Computed values

| Formula | Space group | Case | Method | Remark | Result |
|---|---|---|---|---|---|
| In8Al2P8BiSb | No. 6 | +1% biaxial strain in the (010) plane | DFT-r2SCAN | - | d_max from Bi to its first coordination shell 2.901 Å |
| In4P2BiSb | No. 25 | -1.5% uniaxial strain along [100] | DFT-r2SCAN | - | d_max from Bi to its first coordination shell 2.855 Å; strain averaged over the two transverse directions 0.400 % |
| Bi2AsSe2 | C2/m | at 2 GPa | r²SCAN+D3(BJ) | - | d_max from Bi to its first coordination shell 3.040 Å; volume strain ε_V -4.782 % |
| La4Bi3Te | No. 13 | +0.5% biaxial strain in the (100) plane | DFT-r2SCAN | - | d_max from Bi to its first coordination shell 3.325 Å; out-of-plane strain normal to (100) -0.508 % |
| La3LuBiSb3 | Amm2 | - | DFT-r2SCAN | - | d_max from Bi to its first coordination shell 3.333 Å |
| CuBiO2 | P21/m | -0.75% biaxial strain in the (001) plane | DFT-PBEsol | - | d_max from Bi to its first coordination shell 2.666 Å; out-of-plane strain normal to (001) 1.037 % |
| Bi3As5Te6 | No. 6 | +2% biaxial strain in the (001) plane | DFT-r2SCAN | - | d_max from Bi to its first coordination shell 3.241 Å; out-of-plane strain normal to (001) -2.606 % |
| Bi6O8S | R-3 | at 5 GPa | DFT-PBEsol | doubtful | d_max from Bi to its first coordination shell 2.454 Å |